Calculated properties

At the DFT-r2SCAN level, an O atom (bonded to 2 In and 2 Zn; 3.44 Å from the defect) at an O vacancy (charge 0; the missing O was bonded to 2 Ga and 1 Zn; nearest metals Ga at 2.3 Å, Zn at 2.7 Å, Ga at 3.1 Å, Ga at 3.2 Å and Zn at 3.5 Å) in amorphous InGaZnO4 (remark: not checked against measurements; a learned potential made the glass; includes a lasting rearrangement of the glass; with the core hole its sign may differ) shows an initial-state O 1s binding energy relative to the average for oxygen in the defect-free film of -0.46 eV and an O 1s binding energy shift in the initial-state approximation, relative to the same atom without the defect of 0.05 eV.
According to DFT-r2SCAN, an O atom (bonded to 2 In and 1 Ga; 2.89 Å from the defect) at an O vacancy holding one H (charge +1; as H on metal; the missing O was bonded to 3 In; nearest metals In at 2.0 Å, In at 2.2 Å, In at 2.5 Å, Ga at 3.4 Å and In at 3.4 Å) in indium gallium oxide (amorphous, 1 In per 1 Ga) (remark: not checked against measurements; a learned potential made the glass; without the cell's charged background, about 0.2 eV higher per unit of positive charge; with the core hole its sign may differ) has an initial-state O 1s binding energy relative to the average for oxygen in the defect-free film of -0.19 eV and an O 1s binding energy shift in the initial-state approximation, relative to the same atom without the defect of 0.36 eV.
At the DFT-r2SCAN level, an O atom (bonded to 4 In; 2.74 Å from the defect) at interstitial H (charge -1; as H on metal; nearest metals Zn at 1.7 Å, In at 2.0 Å, In at 2.8 Å, In at 3.0 Å and Zn at 3.1 Å) in a-InGaZnO (In:Ga:Zn = 5:1:6) (remark: not checked against measurements; a learned potential made the glass; usually not the lowest form at this charge; without the cell's charged background, about 0.2 eV higher per unit of positive charge; with the core hole its sign may differ) shows an initial-state O 1s binding energy relative to the average for oxygen in the defect-free film of 0.50 eV and an O 1s binding energy shift in the initial-state approximation, relative to the same atom without the defect of -0.16 eV.